Calculated properties

low-density amorphous InGaZnO4 (5.53 g/cm³), O atom (bonded to 2 Ga and 1 Zn; 3.51 Å from the defect) at interstitial H (charge -1; as H on metal; nearest metals In at 1.9 Å, In at 2.0 Å, Zn at 2.2 Å, Ga at 3.2 Å and Zn at 3.3 Å) | HSE06 on r2SCAN geometries (remark: such values missed their lab check; a learned potential made the glass; usually not the lowest form at this charge) | ¹⁷O C_Q: 5.59 MHz